Sb4TeS5 (Pmn2_1, No. 31), (011) surface plane
functional: r2SCAN+D4
surface energy σ: 0.22 J m⁻²

V3N (Cmc21), (131) surface
functional: r²SCAN
surface energy σ: 2.43 J m⁻²

Pb2Se5 (P2_12_12, No. 18), (301) surface plane
functional: r2SCAN+rVV10
surface energy σ: 0.40 J m⁻²

Sr2IrIn2As3 (P-6m2), (10-12) surface
functional: r²SCAN
surface energy σ: 0.79 J m⁻²

GeSb2Te (R3m, No. 160), (11-20) surface plane
functional: r²SCAN
surface energy σ: 0.56 J m⁻²

Zr8Tc (R-3, No. 148), (01-12) surface plane
functional: r²SCAN
surface energy σ: 1.81 J m⁻²

La2MoO6 (I4_1/acd, No. 142), (116) surface plane
functional: r²SCAN
surface energy σ: 0.59 J m⁻²

K5O (Pmmn, No. 59), (012) surface plane
functional: r²SCAN
surface energy σ: 0.12 J m⁻²

YW4C4 (I4/m), (101) surface
functional: r²SCAN
surface energy σ: 2.34 J m⁻²

TaNbFeOsSb2 (Pmm2, No. 25), (011) surface plane, non-spin-polarized
functional: r²SCAN
remark: may be polar
surface energy σ: 2.02 J m⁻²

K3BaCoHf4O12 (P3m1), (11-20) surface
functional: r2SCAN+rVV10
surface energy σ: 1.26 J m⁻²

CdBe2Te3 (P4_2/mnm, No. 136), (201) surface plane
functional: r2SCAN+rVV10
surface energy σ: 0.36 J m⁻²